Cu2PdZn4 (I4/mmm) | HSE06 (remark: without LO-TO splitting) | highest-frequency Γ mode without LO–TO splitting: 239 cm-1
trigonal ordered Cd0.125Hg0.125Zn0.75S (P3m1, trigonal) | r2SCAN (remark: without LO-TO splitting) | highest-frequency Γ mode without LO–TO splitting: 346 cm-1
trigonal ZrMo2Se8 (P-3m1, trigonal) | r2SCAN+D3(BJ) (remark: without LO-TO splitting) | highest-frequency Γ mode without LO–TO splitting: 378 cm-1
orthorhombic CGe3Si6 (Imm2, orthorhombic) | GFN1-xTB (tight binding) (remark: without LO-TO splitting) | highest-frequency Γ mode without LO–TO splitting: 466 cm-1
tetragonal ReFe2Ni (P4/mmm, tetragonal), at 2.5 GPa | PBEsol (remark: doubtful: it relaxed to a cell whose proportions differ from the given one's by over 8%; without LO-TO splitting) | highest-frequency Γ mode without LO–TO splitting: 265 cm-1
Hf3TiRh2 (P4mm), -1.5% biaxial strain in the (001) plane | PET-OMAD-S (machine-learned potential) (remark: without LO-TO splitting) | highest-frequency Γ mode without LO–TO splitting: 256 cm-1
tetragonal MgBeGe2P4 (I-4, tetragonal), +2% biaxial strain in the (110) plane | r2SCAN (remark: without LO-TO splitting) | highest-frequency Γ mode without LO–TO splitting: 499 cm-1
cubic MnFe7 (Fm-3m, cubic), on the lattice of MnNi7 | HSE06 (remark: without LO-TO splitting) | highest-frequency Γ mode without LO–TO splitting: 398 cm-1